Computed values

- GaIn3As4 (P-43m, No. 215), uniaxial [111] strain of +0.8%: PBE volume 28 Å³/atom